DFT results

DFT-r2SCAN gives Al2 Co2 Ir2 Mn1 Ti1 (No. 115) a magnetisation of 0.56 T and a spin polarisation at Fermi level of 75 %.